{"compound": "Ru₃Co₂Rh₃", "space_group": "Pmm2, orthorhombic", "method": "SCAN+rVV10", "density of states within about 0.2 eV of the Fermi level [states/eV per atom]": 1.012, "spin polarisation near the Fermi level [%]": 4.98, "largest spin moment on one atom [μB]": 1.964}
{"compound": "Ag₃In₄", "space_group": "R3̄m, rhombohedral", "method": "r²SCAN-L", "remark": "doubtful: the k-mesh, or the interpolation on it, may be too coarse", "density of states within about 0.2 eV of the Fermi level [states/eV per atom]": 0.350}